Calculated properties

hydroxylated monoclinic ZrO2(-111) surface (4.5 bridging OH/nm²), Si atom (in C4H12NSi; bonded to 2 H and N, and to O of the surface) of the adsorbed product of the step O-H* + SiH2(NEt2)2 → O-SiH2(NEt2)* + HNEt2, adsorbed at a surface density of 0.75 × 10¹⁴ per cm²
functional: PBEsol ΔSCF on r2SCAN+rVV10 geometries
remark: not checked against measurements; the product may have lower forms
core-level Si 2p3/2 binding-energy shift (relative to Si bonded to 2 H and 2 N in gaseous SiH2(NEt2)2): -0.06 eV

bare TiN(100), Si atom (bonded to C and 3 Cl, and to N of the surface) of intact adsorbed Si(nPr)Cl3, coverage 0.86 per nm²
functional: RPBE ΔSCF on r2SCAN+rVV10 geometries
remark: its lab check passed, but had no case like this; at best metastable, as a reacted form is lower; a bond of the surface opens
Si 2p3/2 core-level binding energy (CLBE, Fermi-level reference, aligned to one measured peak): 102.31 eV

α-cristobalite SiO2(101) surface with 4.9 single silanol groups per nm², band of the O-H stretch of hydrogen-bonded OH bonded to Si (the higher in wavenumber of 2 such; one mode per cell) at the reacting site after the step O-SiH2I* + H2O → O-SiH2(OH)* + HI (earlier: SiH2I2 binds at O-H and loses I as HI), slab model with a cell area of 1.6 nm²
functional: PBEsol
remark: the product may have lower forms
mean bond length ⟨r⟩ of the stretching bonds: 0.992 Å

H atom transfer from adsorbed SiHI3 to the Si-terminated TaSi2(10-12) surface, leaving SiI3*
functional: harmonic transition-state theory on RPBE//rev-vdW-DF2
common logarithm of the rate constant of the back reaction in s⁻¹ per site, at 300 °C and unit coverages: 2.2
log10 of the reactive sticking coefficient at 300 °C: -10.5